Simulation summary

Calculations on the C–La complex (C_O–La_Hf) in hafnium oxide HfO2 (Pca2_1, No. 29) (in its lowest form at each charge) with r2SCAN (remark: not checked against measurements) yield a lowest principal value of the defect elastic dipole, q = -1, Fermi energy at the valence-band maximum (expansion positive) of 15.7 eV, an intermediate principal value of the elastic dipole tensor (positive = expansive) for charge state -1, Fermi level at the VBM of 20.9 eV and a largest principal value of the elastic dipole tensor in charge state -1 with the Fermi level at the VBM (positive for lattice expansion) of 33.9 eV.
With r2SCAN, we obtain for Mg on Si's site next to Ti on Si's site in 4H-SiC (P63mc) (in its lowest form at each charge) (remark: not checked against measurements) a lowest principal value of the defect elastic dipole, q = -1, Fermi energy at the valence-band maximum (expansion positive) of 12.9 eV, an intermediate principal value of the elastic dipole tensor (positive = expansive) for charge state -1, Fermi level at the VBM of 19.8 eV and a largest principal value of the elastic dipole tensor in charge state -1 with the Fermi level at the VBM (positive for lattice expansion) of 21.9 eV.
With r2SCAN, we obtain for P on Si's site next to Ti on Hf's site in HfSiO4 (I41/amd) (in its lowest form at each charge) (remark: not checked against measurements) a lowest principal value of the defect elastic dipole, q = +1, Fermi energy at the valence-band maximum (expansion positive) of -12.2 eV, an intermediate principal value of the elastic dipole tensor (positive = expansive) for charge state +1, Fermi level at the VBM of -12.1 eV and a largest principal value of the elastic dipole tensor in charge state +1 with the Fermi level at the VBM (positive for lattice expansion) of -11.7 eV.